Simulation summary

| Formula | Space group | Case | Theory | Result | expt. |
|---|---|---|---|---|---|
| tetragonal Sr₂OTe | P4/nmm, tetragonal | - | AFQMC on cohesion (against r2SCAN+rVV10) | change in cohesive energy on going from DFT to auxiliary-field QMC -0.26 eV atom⁻¹ | - |
| tetragonal mercury(II) molybdate | I4₁/a, tetragonal | (123) surface plane | r2SCAN meta-GGA | ionization potential 7.75 eV | - |
| monoclinic VCu₂O₅ | P2₁/c, monoclinic | - | r2SCAN+U+rVV10 | calculated Eg^dir 0.89 eV | - |
| tetragonal ordered AlSb₀.₅As₀.₅ | P4̄m2, tetragonal | (100) surface plane | r2SCAN+rVV10 | specific surface energy 0.82 J/m² | - |
| monoclinic ZnSr₂TeO₆ | C2/m, monoclinic | - | r2SCAN meta-GGA | cell volume per atom 12.6 A^3/atom | - |
| hexagonal ZnSrSi | P6₃/mmc, hexagonal | - | r2SCAN+rVV10 | cell volume per atom 23.6 A^3/atom | - |
| rhombohedral Sb₂TeBr | R3̄m, rhombohedral | (0001) surface plane | r2SCAN+rVV10 | ionization potential 4.20 eV | - |
| monoclinic GaMgF₅ | C2/c, monoclinic | - | r2SCAN+rVV10 | magnetization M 0.00 μ_B/atom | - |
| monoclinic BaBS₃ | P2₁/c, monoclinic | - | derived from diffusion Monte Carlo on cohesion (with LDA's fixed nodes) and from the RPA on formation and cohesion (on r2SCAN's orbitals) | RPA underbinding in the cohesive energy 0.19 eV atom⁻¹ | - |
| antifluorite magnesium stannide | Fm3̄m, cubic | - | r2SCAN meta-GGA | volumetric mass density 3.60 g cm⁻³; cohesive energy per atom 2.49 eV atom⁻¹ | density 3.53 g/cm³ (298 K) |
| trigonal Bi₂Pb₅S₈ | P3̄m1, trigonal | - | r2SCAN+rVV10 | magnetization M 0.00 μ_B/atom | - |
| tetragonal Ca₂Ba₂Sb₂O | I4/mmm, tetragonal | - | the RPA on formation and cohesion (on r2SCAN's orbitals) | RPA atomization energy per atom 3.95 eV atom⁻¹; formation energy in the random phase approximation -1.86 eV atom⁻¹ | - |